- krypton in #194, at a pressure of 4 GPa: HSE06+D3 calculated bandgap energy 9.0 eV; vs measured: Kr (solid, Fm-3m) at ambient pressure: band gap 11.61 eV
- scandium gallium aluminum nitride Sc3Ga2Al2N7 in #160, +2.4% [11-20] uniaxial strain: r²SCAN0 calculated bandgap energy 2.8 eV
- magnesium beryllium zinc sulfide MgBe2Zn2S5 in #160, R3m ordering, 10% unlike pairs: SCAN+rVV10 calculated bandgap energy 3.1 eV
- zinc vanadium manganese oxide Zn2V3MnO8 in #166: PBEsol+DMFT calculated bandgap energy 0.0 eV
- Cs2AlGaC4O12 in #2, -1% [100] uniaxial strain: LDA calculated bandgap energy 4.1 eV
- strontium iron zinc oxide Sr2FeZnO6 in #225: r²SCAN+SOC calculated bandgap energy 0.0 eV
- Sc2TaNbO8 in Pnc2: HSE06 calculated bandgap energy 4.5 eV
- Ag2InAsSe4 in I-4, on the lattice of Ag2InAsTe4: r2SCAN calculated bandgap energy 0.9 eV
- Ca2SnSiP4 in #82, keeping the Cd2SnSiP4 lattice: PBEsol calculated bandgap energy 1.5 eV
- Fe2Ir4Pt3 in C2/m, on the lattice of Fe2Ir4Ni3: HSE06 calculated bandgap energy 0.0 eV
- C6H8B2Te4 in #2, at a pressure of 1 GPa: DSH calculated bandgap energy 2.6 eV
- HfZr3N4 in C2/m, +0.75% uniaxial strain along [100]: LDA calculated bandgap energy 0.0 eV
- ZnSnSeTe in #38: HSE06 calculated bandgap energy 0.0 eV
- Ta-Ag compound TaAg2 in #71: PBEsol calculated bandgap energy 0.0 eV
- calcium gallium oxide CaGa4O7 in #15, +3% [100]/[010] shear strain: r2SCAN (remark: doubtful: the cell may not be fully relaxed) calculated bandgap energy 3.3 eV
- lithium copper silver chloride LiCuAg2Cl4 in #38: HSE06 calculated bandgap energy 2.5 eV
- vanadium telluride V3Te4 in #12, +1.5% [100]/[010] shear strain: PBEsol calculated bandgap energy 0.0 eV
- D03 triiron silicide: r²SCAN+SOC calculated bandgap energy 0.0 eV; vs measured: band gap 0 eV (metallic, no gap)
- alpha-beryllium bromide: LDA+SOC calculated bandgap energy 4.9 eV
- Sc3YSe3S3 in #146: HSE06 calculated bandgap energy 2.4 eV
- Cd3Be3Se2Te4 in #8: HSE06 calculated bandgap energy 2.2 eV
- NaLiNb2Te4 in P-3m1: HSE06 calculated bandgap energy 0.8 eV
- silver aluminum sulfide in #38: WC calculated bandgap energy 0.0 eV; vs measured: AgAlS2 (chalcopyrite, I-42d): band gap 3.13 eV
- L12 PtNi3 in Pm-3m: PBEsol+DMFT calculated bandgap energy 0.0 eV